Simulation summary

Calculations on a-GaGeSbTe (atomic ratio Ga:Ge:Sb:Te = 17:6:27:50) with r2SCAN with HSE06's shift (remark: a learned potential made the glass; this method failed a lab check: Tauc gap, between like materials) yield a calculated Tauc gap of 0.689 eV.
Calculations on a-Ta–La–Si–O (22.6 at.% Ta, 5.8 at.% La, 2.1 at.% Si and 69.5 at.% O) with DFT (r2SCAN) (remark: a learned potential made the glass) yield a zero-frequency dielectric constant of 19.3.